Simulation summary

Crystal; Case; Method; IAO charge on Mn [e]; Intrinsic atomic orbital charge on the pyrazole ligand [e]; Mean IAO partial charge on the H₂O ligands [e]; Hydroxide ligand IAO charge [e]; Highest IAO charge on any H atom [e]; Spin density condensed to the manganese atom
aqueous [Mn(C3H4N2)(OH)(H2O)4]⁺; "octahedral, sextet, ligand bound by 1 ring N, protonated at ring N; ligand, in any protonation state: pyrazole"; ωB97M-V/SMD//B3LYP-D4 with no outer waters; 1.43; 0.05; 0.07; -0.77; 0.429; 4.79